Calculated properties

According to DFT (r2SCAN), an O atom (bonded to 4 In; 1.97 Å from the defect) at interstitial H (charge -1; as a hydroxyl; nearest metals In at 2.6 Å, In at 2.7 Å, In at 2.7 Å, In at 2.7 Å and In at 2.9 Å) in In2O3 with an amorphous structure (remark: not checked against measurements; a learned potential made the glass; it may ionize in a larger cell; metals trap two of the electrons, and in HSE06 such forms are almost never as stable as charge +1; without the cell's charged background, about 0.2 eV higher per unit of positive charge; with the core hole its sign may differ) has an initial-state contribution to the O 1s binding energy shift from the average over O atoms in the defect-free film of 0.14 eV and an O 1s binding energy shift without final-state effects, relative to the same atom in the absence of the defect of 0.06 eV.

According to B3LYP-D4/C-PCM with no outer waters, aqueous [Mn(C2H8N2)2(H2O)2]²⁺ (octahedral, sextet, ligand bound by 4 amine N; ligand, in any protonation state: ethylenediamine) has a minimum Mn–N_amine distance of 2.265 Å, a longest bond length from Mn to the ligand's amine N of 2.276 Å, a shortest Mn–Ow bond distance of 2.281 Å and a d_max(Mn–OH2) of 2.286 Å.